First-principles data

r2SCAN (VASP, on a learned potential's structure, cutoff ev: 450, mesh ang: 32) run on Σ = 5 (210) boundary in copper containing carbon in interstitial void 1 finished: energy of segregation per defect = -0.79 eV, grain boundary energy (GBE) = 0.12 J m⁻²
r2SCAN (our DFT code, on a learned potential's structure, mesh ang: 11.9) run on S-segregated Σ13(134) rhodium grain boundary (interstitial position 3) finished: energy of segregation per defect = -2.71 eV
HSE06 (our DFT code, on a learned potential's structure, coarse mesh) run on Σ7(123) grain boundary in Mo with a vacancy at the compressed site (2× supercell) finished: energy of segregation per defect = -1.81 eV, grain boundary energy (GBE) = 3.008 J m⁻²
r2SCAN (our DFT code, on a learned potential's structure, mesh ang: 32) run on (10-12) grain boundary in Ru with interstitial O at site 2 finished: energy of segregation per defect = -1.85 eV, grain boundary energy (GBE) = -0.71 J m⁻²
PET-MAD (a learned potential, grain ang: 14, relaxed ang: 9) run on Cu Σ3(112) GB with interstitial S (site 1) and substitutional O (small-volume site) finished: energy of segregation per defect = -0.48 eV, excess volume V_ex = 1.54 angstrom
r2SCAN run on a (11-23) grain boundary in Ru, second form, with its roomy atom taken out and its tight atom taken out finished: energy of segregation per defect = -1.58 eV, grain boundary energy (GBE) = 3.498 J m⁻², excess volume V_ex = 0.681 angstrom, grain boundary specific resistivity = 0.804 fΩ m²
HSE06 (our DFT code, on a learned potential's structure, mesh ang: 32) run on S-doped Cu Σ5(210) GB (interstitial site 1 + loose-site substitution) finished: energy of segregation per defect = -1.25 eV
r2SCAN (VASP, on a learned potential's structure, cutoff ev: 450, mesh ang: 32, semicore: True) run on Σ17(530) GB of Mo with O inserted in cavity 2 finished: energy of segregation per defect = -2.25 eV
r2SCAN run on Ru (10-15) grain boundary with substitutional S at the loose site finished: energy of segregation per defect = -1.32 eV, grain boundary energy (GBE) = 1.25 J m⁻², excess volume V_ex = 0.691 angstrom, grain boundary specific resistivity = 0.737 fΩ m²
r2SCAN (VASP, on a learned potential's structure, coarse mesh) run on Ru (10-11) GB with interstitial C (site 3, 2× supercell) finished: energy of segregation per defect = -0.24 eV, grain boundary energy (GBE) = 0.44 J m⁻²
LDA (VASP, on a learned potential's structure, grain ang: 16, mesh ang: 48, relaxed ang: 10) run on a Σ11(113) grain boundary in Ir with Si in hole 1 and H for its tight atom finished: energy of segregation per defect = -0.6 eV, grain boundary energy (GBE) = -0.93 J m⁻²
r2SCAN (our DFT code, on a learned potential's structure, coarse mesh) run on Σ19(331) grain boundary in Rh (structure 2, 3× supercell) with H at interstitial site 2 and substitutional O at the tight site finished: energy of segregation per defect = -0.21 eV, grain boundary energy (GBE) = 1.28 J m⁻²